First-principles data

[optB88-vdW//rev-vdW-DF2] the reaction Mo(CH2CHCH2)Cp(CO)2* + O* → Mo(cyclo[CCHCHCHCH])(CH2CHCH2)(CO)2* + OH* on Mo(110) (remark: the same calculation in rev-vdW-DF2 missed its lab check): barrier height from the separately adsorbed reactants = 1.70 eV